[SbF(OH)5]⁻ in aqueous solution (octahedral coordination, spin singlet) was studied in ωB97M-V/SMD//B3LYP-D4 with 12 explicit outer waters, where its sum of IAO charges on the outer-shell water molecules equals -0.25 e.

Within LAK + Boltzmann transport with a constant relaxation time, ZrGeTe [P4/nmm] (r2SCAN-relaxed structure) (remark: the same calculation in r2SCAN missed its lab check on Hall coefficients for a constant mean free path; so anisotropic that a polycrystal's value can lie far from the mean) is found to have a 295 K ordinary Hall coeff. (low field, B along a, − for electrons, + for holes) of -7.52 ×10⁻¹⁰ m³/C, a low-field ordinary Hall coeff. (295 K, B ∥ c, n-type negative) of 2.08 ×10⁻¹⁰ m³/C and a low-field ordinary Hall constant at 295 K, averaged over field directions (positive if hole-like) of -4.32 ×10⁻¹⁰ m³/C.

Within r2SCAN ΔSCF on HSE06 geometries, an added F atom (bonded to 1 Si at 1.59 Å; 5.9 Å into the amorphous SiO2 from the interface) at an O vacancy with added F (charge -1; 3.8 Å into the amorphous SiO2 from the interface) in a stack of SiO2 on Si0.75Ge0.25(001) strained to Si (remark: atoms' shifts narrowly missed their lab check; one small model of the interface; the alloy is an ordered stand-in) is found to have a F 1s core-level energy below the Si0.75Ge0.25 valence band maximum, with one-point calibration to experiment of 686.46 eV.

a layer of Ti adatoms on the Si-terminated C49-TiSi2(021) surface (a < c < b setting) (cell cross-section 1.36 nm^2) was studied in optB88-vdW//rev-vdW-DF2 (remark: not checked against measurements; lies above a mixture of thinner and denser layers in rev-vdW-DF2), where its E_f per adsorbate at 8.8 nm⁻² (average, referenced to bulk Ti) equals -0.01 eV.

Within r2SCAN meta-GGA, C15 LaOs2 (r2SCAN-relaxed structure) is found to have a mean Fermi velocity v_F of 3.95 ×10⁵ m/s.

the 8-formula-unit anatase TiO2 cell containing 1 substitutional Ga_Ti and 1 interstitial H_i (minimum-energy configuration among those examined, symmetry P1, at zero applied stress, ideal anatase axes ordered a ≤ b) was studied in PBEsol on r2SCAN+rVV10 geometries (remark: this method missed its lab check), where its optical dielectric constant ε_opt (E ∥ a) equals 6.51, its high-frequency relative permittivity ε_∞ in the b direction equals 6.29 and its high-frequency dielectric constant along c equals 5.78.

Within LAK on r2SCAN geometries, an O atom (bonded to 3 Ga; 2.69 Å from the defect) at interstitial H (charge -1; as a hydroxyl; nearest metals Ga at 2.3 Å, Ga at 2.5 Å, Ga at 2.6 Å, Ga at 2.9 Å and Ga at 3.2 Å) in a-Ga2O3 (remark: such values missed their lab check; a learned potential made the glass; metals trap two of the electrons, and in HSE06 such forms are almost never as stable as charge +1; includes a lasting rearrangement of the glass) is found to have a nuclear quadrupole coupling constant C_Q of ¹⁷O of 5.48 MHz.

Within HSE06 hybrid DFT, Heusler Cu2TiAl (r2SCAN-relaxed structure) is found to have a mean Fermi velocity v_F of 6.78 ×10⁵ m/s.